Simulation summary

Task: estimate the r2SCAN+rVV10 result for SiH2I2 adsorbed on the clean β-Si3N4(0001) surface (adsorbed without dissociation, 0.67/nm²) (remark: the surface is metastable, as it has a lower form; at best metastable, as a reacted form is lower in r2SCAN+rVV10).
Answer: shortest bond from adsorbate I to surface Si 2.69 angstrom, maximum change in I–Si bond length upon adsorption 0.077 angstrom and maximum change in Si–H bond length upon adsorption -0.003 angstrom